PbAl2ZrO6 (P4/mmm) was studied in HSEsol, where its theoretical band gap equals 2.82 eV. Within PBEsol, tetragonal LaMn2Ge2 (I4/mmm) (NM calculation) is found to have a theoretical band gap of 0.00 eV. GeSb2O6 (R3) was studied in HSE06, where its theoretical band gap equals 2.41 eV. GaAlAsSb (R3m) (-0.8% biaxial strain in the (0001) plane) was studied in HSE06@PBE, where its theoretical band gap equals 0.90 eV.